First-principles data

An O atom (bonded to 3 Hf at 2.06 to 2.17 Å and 1 Mg at 2.28 Å; bonded to the added Mg; 4.4 Å into the monoclinic HfO2(010) from the electrode's outer plane) at Mg on Hf's site (3.2 Å into the monoclinic HfO2(010) from the electrode's outer plane) in a stack of m-HfO₂(010) between two Mo(110) contacts (5.6 extra O/nm²) was studied in PBEsol ΔSCF on r²SCAN geometries (remark: atoms' shifts narrowly missed their lab check; one small model of the interface; the shift's zero is unsure by a few tenths of an eV), where its O 1s core-level shift relative to the mean binding energy 3 to 5.5 Å from the metal in defect-free monoclinic HfO₂(010) equals -0.32 eV, its frozen-orbital (initial-state) contribution to the O 1s BE shift relative to the mean line of defect-free monoclinic HfO₂(010) at 3–5.5 Å from the metal equals -0.48 eV and its final-state contribution to the O 1s core-level shift relative to the average line 3 to 5.5 Å from the metal in defect-free monoclinic HfO₂(010) equals 0.16 eV.